DFT results

According to rVV10, LiCrBr$_{4}$ in P2/m, No. 10 has a formation enthalpy of -1.3 eV per atom.